Crystal & Symmetry & Theory & Remark & Result \\
\hline
Sr$_5$Al$_4$ & C2/m & r2SCAN meta-GGA & - & elastic constant C$_{11}$ 30.1 GPa; elastic constant C$_{12}$ 24.7 GPa; elastic constant C$_{13}$ 16.6 GPa; elastic constant C$_{22}$ 53.6 GPa; elastic constant C$_{23}$ 15.6 GPa; elastic constant C$_{33}$ 51.1 GPa \\
K$_5$La$_4$Si$_4$O$_{16}$F & I$\bar{4}$ & r2SCAN meta-GGA & - & electric field gradient (EFG) V$_{zz}$ at lanthanum nuclei 10.0 ×10²¹ V/m²; lanthanum electric field gradient (EFG) asymmetry parameter 0.97; size of the La NMR quadrupolar coupling C$_Q$ 50.0 MHz; highest nuclear quadrupole resonance frequency of lanthanum 9.63 MHz; electric field gradient (EFG) V$_{zz}$ at silicon nuclei 0.75 ×10²¹ V/m²; silicon electric field gradient (EFG) asymmetry parameter 0.29 \\
CaSc$_6$Se$_8$ & Fm$\bar{3}$m & r2SCAN meta-GGA & - & average atomic basin volume of calcium from Bader analysis 12.4 Å3; average atomic basin volume of scandium from Bader analysis 11.4 Å3; average atomic basin volume of selenium from Bader analysis 30.9 Å3 \\
SrCaSn$_2$P$_2$ & P4mm & r2SCAN+rVV10 & - & DOS at the Fermi level 0.25 per eV per atom \\
LaNiIr$_2$Al$_4$ & R$\bar{3}$m & r2SCAN meta-GGA & - & mean atomic volume 17.1 A^3/atom \\
CsAgHfCl$_6$ & P$\bar{3}$1c & r2SCAN+rVV10 & - & shortest Hf–Cl bond length 2.46 Å; shortest Ag–Cl bond length 2.74 Å; shortest Cs–Cl bond length 3.42 Å \\
LaPd$_4$Si$_2$ & P4$_2$/mnm & r2SCAN meta-GGA & - & width of the photon-energy range with hyperbolic dispersion 0.00 eV; mean imaginary dielectric constant ε₂ due to interband transitions at wavelengths of 800 to 2500 nm 40 \\
Eu$_2$SeBr$_2$ & P$\bar{3}$m1 & r2SCAN+rVV10 & - & total magnetic moment per atom 2.80 μB/atom \\
FeV2O6 & P-1 & r2SCAN+U & - & n(Fe 3d) per atom summed over filled states 6.1; mean energy of the filled iron 3d states measured from the valence band edge -3.74 eV; n(V 3d) per atom summed over filled states 2.9; mean energy of the filled vanadium 3d states measured from the valence band edge -4.95 eV; n(O 2p) per atom summed over filled states 4.8; mean energy of the filled oxygen 2p states measured from the valence band edge -4.23 eV \\
C12H14Br2CdN2 & P21/c & r2SCAN+rVV10 & - & a-axis hole mass m$_h$,a 0.44 m_0 \\
MoPd4Au & Pmmm & r2SCAN meta-GGA & - & DOS at the Fermi level 0.58 per eV per atom \\
Sc3Zr3In & P63/m & r2SCAN meta-GGA & - & average atomic basin volume of scandium from Bader analysis 15.1 Å3; average atomic basin volume of zirconium from Bader analysis 27.5 Å3; average atomic basin volume of indium from Bader analysis 36.3 Å3 \\
CsMnCrF$_6$ & P312 & r2SCAN+U & - & shortest Cr–F bond length 1.92 Å; shortest Mn–F bond length 2.13 Å; shortest Cs–F bond length 2.98 Å \\
CrSbBr$_6$ & C2 & r2SCAN+U+rVV10 & - & average atomic basin volume of chromium from Bader analysis 10.2 Å3; average atomic basin volume of antimony from Bader analysis 20.3 Å3; average atomic basin volume of bromine from Bader analysis 35.3 Å3 \\
K$_2$CN$_4$O$_5$ & P2$_1$/c & r2SCAN meta-GGA & - & shortest C–O bond length 1.23 Å; shortest N–O bond length 1.25 Å; nearest-neighbour N–N distance 1.31 Å; shortest K–O bond length 2.67 Å \\
TaNbMo & Fmm2 & r2SCAN meta-GGA & - & size of the Nb NMR quadrupolar coupling C$_Q$ 10.6 MHz; highest nuclear quadrupole resonance frequency of niobium 1.70 MHz; electric field gradient (EFG) V$_{zz}$ at molybdenum nuclei -3.41 ×10²¹ V/m²; molybdenum electric field gradient (EFG) asymmetry parameter 0.31; size of the Mo NMR quadrupolar coupling C$_Q$ 1.81 MHz; highest nuclear quadrupole resonance frequency of molybdenum 0.534 MHz \\
ScHfPt$_4$Ga$_2$ & P$\bar{6}$m2 & r2SCAN meta-GGA & - & Sc 3d contribution to N(E$_F$) in states per eV per Sc atom 0.56; Hf 5d contribution to N(E$_F$) in states per eV per Hf atom 0.62; Pt 5d contribution to N(E$_F$) in states per eV per Pt atom 0.18; Ga 4s contribution to N(E$_F$) in states per eV per Ga atom 0.032; Ga 4p contribution to N(E$_F$) in states per eV per Ga atom 0.55 \\
MnCo3Si4 & R3 & r2SCAN meta-GGA & - & logarithmic volume derivative of the magnetic moment 0.76; B 228 GPa \\
VFeNiPt & I$\bar{4}$m2 & r2SCAN meta-GGA & - & ρλ along the worst axis 13.1 ×10⁻¹⁶ Ω m²; degree of spin polarization of the current 29 % \\
KCaBr$_2$Cl & Cmcm & r2SCAN+rVV10 shifted to the HSE06 gap & - & n$_a$(589 nm) 1.75; refractive index along the b axis at 589 nm 1.74; real part of the refractive index for E ∥ c at 589 nm 1.72 \\
Tl2ZrBr5F & I4mm & r2SCAN + spin-orbit coupling & - & spin-splitting energy ΔE (VB) 0.00 meV; VB spin-splitting coefficient α 0.06 eV Å; spin-splitting energy ΔE (CB) 0.00 meV \\
ordered W$_{0.5}$Mo$_{0.5}$Ni & Pm & r2SCAN meta-GGA & - & lightness (L*) 81; CIE 1976 a* coordinate -1; b* 1; CIELAB chroma C* 2 \\
Bi(HSeO$_3$)(SeO$_3$) & Cc & r2SCAN+rVV10 & - & average atomic basin volume of bismuth from Bader analysis 18.8 Å3; average atomic basin volume of hydrogen from Bader analysis 1.5 Å3; average atomic basin volume of selenium from Bader analysis 16.0 Å3; average atomic basin volume of oxygen from Bader analysis 14.8 Å3 \\
CdInPS & R3m & r2SCAN+rVV10 & - & conduction-band effective mass parallel to the ab plane 0.12 m_0; electron effective mass along [001] 0.12 m_0 \\
ordered Sr$_{0.5}$Ca$_{0.5}$Au & Amm2 & r2SCAN meta-GGA & - & interband ε$_2$ at 0.5 eV 31; interband ε$_2$ at 0.75 eV 35; interband ε$_2$ at 1 eV 27; interband ε$_2$ at 1.25 eV 17; interband ε$_2$ at 1.5 eV 12; interband ε$_2$ at 2 eV 5.9 \\
CaMnNiP2 & #119 & r2SCAN meta-GGA & metallic, and in good metals electrons carry most of the heat & Pugh's ductility index (B/G) 1.35; longitudinal speed of sound 5.93 km s⁻¹; transverse speed of sound 3.62 km s⁻¹; Debye sound velocity v$_D$ 4.00 km s⁻¹; Debye temperature θ$_D$ 480 K; minimum phonon thermal conductivity 1.2 W/mK \\
Ag2Bi2O2SeS & P4mm & HSE06 hybrid DFT & - & computed smallest valence-to-conduction band separation at the same k-point 1.50 eV; computed energy gap including spin-orbit interaction 0.92 eV; computed E$_g$^dir (with SOC) 1.17 eV \\
Cs$_2$KLaF$_6$ & P2$_1$/c & r2SCAN meta-GGA & - & mean Bader effective charge Q$_B$ of Cs 0.92 e; mean Bader effective charge Q$_B$ of K 0.89 e; mean Bader effective charge Q$_B$ of La 2.30 e; mean Bader effective charge Q$_B$ of F -0.84 e \\
Bi$_5$Se$_8$ & F$\bar{4}$3m & r2SCAN+rVV10 & - & n(Bi 6s) per atom summed over filled states 1.9; centre of gravity of the occupied Bi 6s states with respect to the Fermi energy -10.32 eV; n(Bi 6p) per atom summed over filled states 2.3; n(Se 4p) per atom summed over filled states 4.5; centre of gravity of the occupied Se 4p states with respect to the Fermi energy -2.09 eV \\
PuI$_2$ & P6$_3$mc & r2SCAN+rVV10 & - & degree of spin polarization of the current 100 % \\
Sr$_4$Au$_9$Al$_{13}$ & P$\bar{6}$m2 & r2SCAN meta-GGA & - & mean atomic volume 19.9 A^3/atom \\
C16H10O10Zn2 & P-1 & r2SCAN+rVV10 & - & shortest H–O bond length 0.98 Å; shortest H–C bond length 1.08 Å; shortest C–O bond length 1.26 Å; nearest-neighbour C–C distance 1.38 Å; shortest Zn–O bond length 1.94 Å \\